Simulation summary

1. LaGa2 (No. 141): r²SCAN C11 120 GPa, C12 54.0 GPa, C13 36.9 GPa, C33 170 GPa, C44 58.6 GPa, C66 60.1 GPa
2. MgInGaS4 (No. 82): r²SCAN me* 0.30 m_0
3. NiPt5Al2 (Pbam): r²SCAN V/N 14.2 Å3/atom
4. Sr2Au3 (No. 63): r²SCAN L* (CIELAB colour) 73, CIE 1976 a* coordinate 1, CIELAB b* 6, C* 6
5. Sc6Mg2O (Fm-3m): r²SCAN L* (CIELAB colour) 77, CIE 1976 a* coordinate 7, CIELAB b* 12, C* 13
6. NiCu (No. 59): r²SCAN L* (CIELAB colour) 84, CIE 1976 a* coordinate 1, CIELAB b* 3, C* 3
7. Cs2RbPaSe4 (No. 10): r²SCAN+rVV10 me* 7.20 m_0
8. MgGaSi (No. 62): r²SCAN Ga quadrupolar coupling constant CQ (absolute value) 8.10 MHz, position of the highest-frequency peak in the gallium NQR spectrum 4.60 MHz, electric field gradient (EFG) Vzz at silicon nuclei 2.42 ×10²¹ V/m², asymmetry parameter of the electric field gradient at Si 0.84